Fe<sub>4</sub>Zn<sub>3</sub> (I4/mmm, #139) by r2SCAN → iron 3d density of states at the Fermi energy per eV per iron atom 0.68, zinc 3d density of states at the Fermi energy per eV per zinc atom 0.015
LaRhAl2 (Cmcm) by r2SCAN → lanthanum 5d density of states at the Fermi energy per eV per lanthanum atom 0.72, lanthanum 4f density of states at the Fermi energy per eV per lanthanum atom 0.066, rhodium 4d density of states at the Fermi energy per eV per rhodium atom 0.29, aluminum 3p density of states at the Fermi energy per eV per aluminum atom 0.36